formula  symmetry  system  method  remark  result
monoclinic-phase HfO<sub>2</sub>(010) capacitor with Mo(110) electrodes and 5.6 excess O atoms per nm²  -  Hf atom (bonded to 6 O at 2.04 to 2.23 Å; 2.1 Å from the defect's centre; 3.2 Å into the monoclinic HfO2(010) from the electrode's outer plane) at an O vacancy (4.4 Å into the monoclinic HfO2(010) from the electrode's outer plane) in a stack  LAK ΔSCF on r²SCAN geometries  atoms' shifts narrowly missed their lab check; one small model of the interface; the oxide's binding energies are probably too high  Hf 4f BE shift vs. HfF<sub>4</sub>(g) (solid from E<sub>F</sub>, gas from E<sub>vac</sub>) -9.22 eV
MgO  -  V<sub>Mg</sub>, N↑ − N↓ equivalent to 4 μB at q = +2 and 3 μB at q = +1  HSE06 hybrid DFT  the spin is unsure; the carrier changes its orbital on the way; such barriers missed their lab check, and real ones can be far lower  ΔE<sub>b</sub> for hole capture, q = +1 (classical, from potential energy curves along the configuration coordinate) 0.23 eV
TiN  Fm-3m  Cd migration by the vacancy mechanism, on N's site, paired with a vacancy of N  RPBE on r²SCAN geometries  the same calculation in r2SCAN missed its lab check  Q at fixed vacancy concentration 2.89 eV
α-quartz SiO<sub>2</sub>  -  Ge<sub>Si</sub>-H<sub>i</sub> associate, N↑ − N↓ equivalent to 1 μB at q = 0 and 0 μB at q = -1  DD-r²SCAN  it has rearranged away from the named sites; one charge is never the lowest (negative U); such values missed their lab check  photon energy of vertical emission on electron capture at charge 0, if radiative 2.18 eV; Franck-Condon photoionization energy for electron release from charge -1 5.90 eV; classical (Franck-Condon) emission energy for radiative hole capture at charge -1 4.68 eV; vertical optical ionization energy, hole to the valence band, initial charge state 0 8.40 eV
exchange reaction MoF<sub>5</sub>(g) + SiH<sub>2</sub>Cl<sub>2</sub>(g) → MoHF<sub>4</sub>(g) + SiHCl<sub>2</sub>F(g)  -  -  r²SCAN-D4//ωB97X-D3(BJ)  not checked against measurements  molar reaction enthalpy Δ<sub>r</sub>H at T = 298 K -43.4 kJ mol⁻¹
Si atom migration along the coincidence-matched Cu(111)/TiN(111) heterointerface with N-terminated TiN  -  4:3 lattice match, 30° rotation, strains of -2.4% and -2.4% in TiN  DFT (PBEsol)  the same calculation in r2SCAN missed its lab check; an idealized interface  energy penalty for substitutional occupancy by Si relative to its most stable state there 0.00 eV; energy of the Si_Cu–v_Cu pair above the most favourable Si configuration there 0.38 eV
hydroxylated α-Al2O3(0001), with 15.3 bridging OH per nm²  -  reaction (O)2AlCl* + H2O → (O)2Al(OH)* + HCl (co-reactant's ligand exchange; following O-H* + AlCl3 → O-AlCl2* + HCl and then O-H* + O-AlCl2* → (O)2AlCl* + HCl; the grafted Al is bonded to two O and one OH of the surface), 1.37 nm² cell  RPBE//r²SCAN+rVV10  r2SCAN+rVV10 missed its lab check on barriers; the saddle may be that of another motion  kinetic barrier, largest minimum-to-TS energy rise 0.63 eV; TS energy vs. separated reactants 0.35 eV
one iron atom adsorbed on a 1T-phase HfS<sub>2</sub> monolayer  -  -  DFT (PBEsol)  the same calculation in r2SCAN+rVV10 missed its lab check on metal adatoms  adatom binding energy relative to the free atom (negative = bound) -4.674 eV
amorphous In-Zn-O with In:Zn = 2:1  -  In atom (bonded to 7 O at 2.15 to 2.50 Å), non-defective cell, melt-quench realization 4  HSE06 on r²SCAN geometries  such values missed their lab check, which had only other elements; a learned potential made the glass  C_Q(¹¹⁵In) 141 MHz
amorphous InGaZnO_x (In/Ga/Zn molar ratio 3/2/1)  -  O atom (bonded to 1 In, 1 Ga and 1 Zn; 3.38 Å from the defect) at an O vacancy (charge +2; the missing O was bonded to 1 In, 1 Ga and 1 Zn; nearest metals Ga at 2.1 Å, Zn at 2.1 Å, In at 2.2 Å, Ga at 3.1 Å and Ga at 3.3 Å)  LAK on r²SCAN geometries  such values missed their lab check; a learned potential made the glass  ¹⁷O quadrupolar coupling constant C_Q 4.65 MHz
O vacancy with added SH near the interface of amorphous HfO<sub>2</sub> on amorphous In<sub>2</sub>O<sub>3</sub>  -  distance from interface 1 into the amorphous In<sub>2</sub>O<sub>3</sub>: 0.6 Å  HSE06 hybrid DFT  one site in one model; the passivant doesn't stay bonded at the defect; its depth differs with its charge  net spin polarization N↑ − N↓ in charge state +6 1 μ_B; largest Hirshfeld atomic magnetic moment, on S, in charge state +6 0.49 μ_B
bare, unpassivated (10-10) GaN  -  C atom (bonded to 3 H and C; one of 2 alike) of intact adsorbed AlMe2(OiPr), surface concentration Γ = 1.01 nm⁻²  HSE06 ΔSCF on r²SCAN+rVV10 geometries  its lab check passed, but had no case like this; at best metastable, as a reacted form is lower  C 1s binding energy (referenced to the vacuum level of the adsorbate-free surface, calibrated to one measured line) 289.50 eV
short-circuited W(110)/Pca2_1-Hf<sub>0.5</sub>Zr<sub>0.5</sub>O<sub>2</sub>(001)/W(110) heterostructure  -  8 cation planes thick, ordered alloy, bcc W strained to fit the film, single domain, polarization counted from cubic fluorite, with Ge in place of all the outermost cations at its top interface, polarized toward the top interface  RPBE on r²SCAN+rVV10 geometries  the same calculation in HSE06 missed its lab check; an interface reacted  electron SBH at the interface on the tail side of the polarization vector 1.29 eV; φ<sub>Bn</sub> at the interface where P points from the film into the electrode 1.22 eV; hole SBH at the interface on the tail side of the polarization vector 2.85 eV; E<sub>F</sub> − E<sub>V</sub> at the interface that the polarisation points towards 2.93 eV
gaseous CoCl2(NH3)  -  name: amminedichlorocobalt  binary-encounter-Bethe (BEB) theory on G0W0 levels//ωB97X-D3(BJ)  not checked against measurements  total EI cross section (70 eV) 13.1 Å²; total EI cross section (100 eV) 13.0 Å²; total EI cross section (200 eV) 10.8 Å²; total EI cross section (500 eV) 6.71 Å²; total EI cross section (1000 eV) 4.18 Å²
decomposition of surface-bound NH<sub>3</sub> to surface-bound NH<sub>2</sub> and H on Ir(111) with 7.8 coadsorbed Cl atoms per nm²  -  slab area 1.03 × 10⁻¹⁴ cm² per cell  rev-vdW-DF2  not checked against measurements; the layer rearranges into a higher form than its reference, and a lower one may exist; the search may have missed a lower arrangement of the layer  reaction energy for separately adsorbed reactants and products 1.44 eV
monoclinic HfO<sub>2</sub>  P2<sub>1</sub>/c  Mg<sub>Hf</sub>-W<sub>Hf</sub> associate, charge -1, spin 1/2, about C1 symmetry, nucleus: Mg with 7 O at 2.04 to 2.46 Å, part of the defect, 3.19 Å from the atom with the most spin  r²SCAN on HSE06 geometries  the isotropic part lacks core polarization  isotropic hyperfine constant a(²⁵Mg) -1.71 MHz; ²⁵Mg axial hyperfine parameter b (A∥ = a + 2b) -0.18 MHz
C  Fd-3m  Cr on C's site, charge -1, spin 1/2, about D2d symmetry, nucleus: C with 4 C at 1.54 to 1.56 Å, 2.96 Å from the atom with the most spin, mean of 4 alike  DD-PBE0 on HSE06 geometries  -  ¹³C Fermi contact term a 0.22 MHz; axial component b of the carbon-13 hyperfine tensor (A∥ = a + 2b) 0.86 MHz; Voronoi spin population of the atom 0.001 electrons
Cl-doped GaN (P63mc, 1.39% of N sites substituted, 6.1×10²⁰ cm⁻³)  -  periodic charge-neutral doping, pristine r2SCAN lattice constants  r2SCAN meta-GGA  not checked against measurements  mean linear eigenstrain of the cell 0.485 %; eigenstrain along the c axis 0.586 %; eigenstrain perpendicular to the c axis 0.434 %; linear lattice strain per unit dopant concentration 7.94 Å³; computed ΔE<sub>g</sub> from dopant-induced strain only -0.103 eV
decomposition of surface-bound cyclo[CH(SiI<sub>3</sub>)CHCHCHCH] to surface cyclopentadienyl and surface SiI<sub>3</sub> on CoSi<sub>2</sub>(110) terminated by both Co and Si  -  -  rev-vdW-DF2  -  breaking Si-C bond distance at the TS 2.36 Å; modulus of the imaginary harmonic frequency of the transition structure on a rigid slab 171 cm-1; Bader charge on the adsorbate in the transition state (net) -0.73 e; zero-point energy correction to the forward activation energy -0.06 eV
clean (100) facet of the cubic polymorph of TaN (distorted structure)  -  surface Ta atom (bonded to 5 N, and to N of the adsorbate; 0.5 Å below the adsorbate-free surface's top heavy atom; one of 3 alike) beside intact adsorbed Zr(NEtMe)4, surface concentration Γ = 0.65 nm⁻²  r²SCAN ΔSCF on r²SCAN+rVV10 geometries  its lab check passed, but had no case like this; the thin slab distorts; the surface is metastable, as it has a lower form; the slab is probably too thin, so it may be 0.4 eV off  Ta 4f7/2 core-level shift with respect to the substrate line -0.06 eV; initial-state Ta 4f7/2 chemical shift referenced to the substrate signal -0.12 eV; final-state relaxation term in BE(Ta 4f7/2) − BE(substrate Ta 4f7/2) 0.06 eV
bare Si0.5Ge0.5(100), with buckled dimers (p(2×2))  -  O atom (in CO; bonded to C) of reacted Mo(CO)6 (split into C5MoO5 (on Ge and Si) and CO (on Si)), coverage 0.82 per nm²  HSE06 ΔSCF on r²SCAN+rVV10 geometries  not checked against measurements; one random arrangement of the alloy; other products may be lower; less sure, as electrons probably drifted into a level that the hole pulls down  core-level O 1s binding-energy shift relative to O bonded to C in gaseous hexacarbonylmolybdenum -1.34 eV
AlClI adsorbed on Al/Cu-terminated η2-CuAl(001) (axes b < c < a)  -  -  RPBE//rev-vdW-DF2  the same calculation in rev-vdW-DF2 missed its lab check  energy of formation from Al(s), HCl(g), HI(g) and H<sub>2</sub>(g) -2.56 eV
one-third dissociated H<sub>2</sub>S monolayer on zinc-blende ZnS(110) (one molecule per surface Zn, fragments SH and H)  -  band of the S-H stretch of weakly hydrogen-bonded SH2 bonded to Zn (the higher in wavenumber of 2 such; one mode per cell) at the reacting site after the step S-H* + MoO2Cl2 → S-MoO2Cl* + HCl, computational cell 1.2 nm² in area  r²SCAN+rVV10  the product may have lower forms; rough for a hydrogen-bonded group  ν<sub>anh</sub> (Morse estimate) 2346 cm-1
bulk ZnO (P63mc) in which thallium occupies 2.78% of the zinc positions (impurity density 1.2×10²¹ cm⁻³)  -  neutral dopants on a regular lattice, r2SCAN cell of the dopant-free crystal, SOC off  r2SCAN meta-GGA  not checked against measurements; its carriers are neither clearly free nor bound; the conduction band edge is ill-defined  energy shift upon doping of the lowest majority-spin level of the split conduction band minimum -0.453 eV; percentage spectral weight in the lowest-lying majority-spin level of the split conduction band bottom 79 %; energy shift upon doping of the second-lowest majority-spin level of the split conduction band minimum 1.122 eV; majority-spin spectral weight of the second-lowest split conduction-band-edge level 20 %
hydroxylated (0001) surface of wurtzite-type ZnO, bearing 5.6 bridging OH groups per square nanometre  -  reaction O-H* + Zn(acac)2 → O-Zn(acac)* + Hacac (first ligand exchange), slab model with a 1.08 nm² lateral cell  r²SCAN+rVV10  the polar slab has an unscreened field  length of the newly formed Zn-O bond in the product 1.88 Å
ordered In<sub>0.75</sub>Al<sub>0.25</sub>As  P-43m  Fe<sub>i</sub>, alloy with ordered site occupancies  HSE06 hybrid DFT  a lower state may be missing; spin-orbit coupling matters here, and is left out; less sure for a partly filled d or f shell; this method missed its lab check  charge-state transition level (+/2+) referenced to the VBM 0.76 eV; charge-state transition level (+/2+) under the CBM 0.28 eV
isolated Mg(ads) at step B (triangular microfacet) of Al(111)  -  -  r²SCAN+rVV10  -  energy at the lower step edge relative to the terrace -0.671 eV
a shorted capacitor of wurtzite Al0.67Sc0.33N (0001) between Pt(111) electrodes  -  8 cation planes thick, ordered alloy with zigzag chains of the rarer cation, fcc Pt strained to fit the film, abrupt single-domain model, with Ta in place of the metal of the electrode's first plane at its top interface  PBEsol on r²SCAN+rVV10 geometries  not checked against measurements; an electrode reconstructed  up-minus-down polarization difference in n-type SBH, averaged over both electrodes 0.27 eV; net energy change on reversing the polarization from down to up 2.40 J/m^2
vacant O site near the junction of Al<sub>2</sub>O<sub>3</sub> with the (001) surface of Si  -  2.8 Å into the amorphous Al2O3 from interface 1, the upper (001) face of Si against Al2O3, total charge 0, reaction: the O vacancy + H2 → 2 H on its cations  r²SCAN+rVV10  one path at one site in one model; not checked against measurements  initial-state energy relative to the isolated neutral site and gas-phase H<sub>2</sub> 0.17 eV; apparent reaction barrier measured from the isolated neutral site and gaseous H<sub>2</sub> 0.87 eV; final-state energy relative to the isolated neutral site and gas-phase H<sub>2</sub> -0.98 eV
pre-reactive complex for the oxidative addition reaction IrCl(CO)<sub>2</sub> + CH<sub>3</sub>CH<sub>2</sub>I → Ir(C<sub>2</sub>H<sub>5</sub>)ClI(CO)<sub>2</sub> in the gas phase  -  S = 0  PBE0-D3(BJ)//ωB97X-D3(BJ)  not checked against measurements  enthalpy relative to the separated reactants at 298 K -100.6 kJ mol⁻¹
Pd diffusion in bulk hcp Ru  -  -  RPBE  the same calculation in r2SCAN missed its lab check  energy penalty for substitutional occupancy by Pd relative to its most stable state there 0.00 eV; energy of the Pd_Ru–v_Ru pair above the most favourable Pd configuration there 2.43 eV
the reaction RuCl4* → RuCl3* + Cl* on Al-terminated RuAl(100) precovered with 14.9 Al per nm²  -  1.07 nm² cell  harmonic transition-state theory on r²SCAN+rVV10//rev-vdW-DF2  the same calculation in rev-vdW-DF2 missed its lab check on clean surfaces' barriers; the saddle has no imaginary mode on a rigid slab; the layer is metastable; the saddle is mainly another motion than the bond's breaking; may be too fast, as any rise to the separated fragments isn't counted; may be bound too weakly, as this method favours another spin  log10 of the reaction probability per gas-surface collision at 300 °C 0.0